Within ωB97X-D3(BJ), gaseous PbMe4⁻ (doublet, anion of: tetramethyllead) (remark: the ion is at best metastable) is found to have a min. Pb-C distance (centre to ligand) of 2.289 Å, a center-to-ligand d_max(Pb–C) of 2.446 Å, a narrowest C–Pb–C angle of 94 degrees and a largest ∠C–Pb–C of 168 degrees.